## wurtzite GaN (P63mc), Fe on Ga's site next to Ge on Ga's site, charge 0, spin 2, about C1 symmetry, nucleus: Ga with 4 N at 1.92 to 1.96 Å, 3.15 Å from the atom with the most spin, the lower in isotropic coupling's size of 2 such
HSE06 results
remark: the isotropic part lacks core polarization
gallium-69 hyperfine parameter along the principal axis of weakest coupling: 8.49 MHz
intermediate-magnitude principal value of the ⁶⁹Ga hyperfine tensor: 9.46 MHz
⁶⁹Ga A-tensor eigenvalue of largest magnitude: 11.1 MHz